Computed values

- w-aluminum nitride, point defect P_N, ground-state structure at each charge state q: DD-r²SCAN (remark: not checked against measurements) lowest diagonal component of the elastic dipole tensor in its principal axes, for charge state +1 and a Fermi level at the valence band edge (positive if it swells the crystal) 18.9 eV, middle eigenvalue of the elastic dipole tensor, charge state +1, E_F at the valence band maximum (positive for lattice expansion) 19.9 eV, most positive principal value of the elastic dipole tensor for charge state +1, Fermi level pinned at the VBM (positive for an expansive defect) 19.9 eV